Simulation summary

r²SCAN run on La2Rh2AsPO2 [P4mm] finished: bulk modulus = 100 GPa